Calculated properties

When C$_{23}$H$_{12}$F$_3$NO$_6$S$_4$ (P$\bar{1}$, No. 2) is calculated with DFT-LDA, the m$_e$* is 4.79 mₑ.